Calculated properties

Task: estimate the GGA-PBEsol result for Ti3SiGe4 (P-43m, #215).
Answer: crystallographic density Dx 4.055 g/cc, nearest-neighbor distance averaged over all atoms 2.445 angstrom, lattice parameter along the a axis 5.742 angstrom and mean Ti-site bond distance (CN = 4) 2.515 angstrom

Q: What does r²SCAN give for NbW2PdSi5 (Cm, #8)?
A: The crystallographic density Dx is 9.153 g/cc, the nearest-neighbor distance averaged over all atoms is 2.580 angstrom, the lattice parameter along the a axis is 8.534 angstrom, the lattice parameter b is 3.150 angstrom, the c-axis length is 10.28 angstrom and the cell angle beta (conventional cell) is 111.7 deg.

Q: What does rev-vdW-DF2 give for AlBAs2 (Pmm2)?
A: The crystallographic density Dx is 3.584 g/cc, the nearest-neighbor distance averaged over all atoms is 2.071 angstrom, the lattice parameter along the a axis is 3.672 angstrom, the c-axis length is 6.641 angstrom and the average distance from the As site to the atoms in its nearest-neighbour shell is 2.024 angstrom.

Task: estimate the GGA-PBEsol result for Zr10Pb7 (P-31m, #162).
Answer: crystallographic density Dx 10.09 g/cc, nearest-neighbor distance averaged over all atoms 2.921 angstrom, lattice parameter along the a axis 8.693 angstrom, c-axis length 5.943 angstrom and average distance from the Pb site to the atoms in its nearest-neighbour shell 3.171 angstrom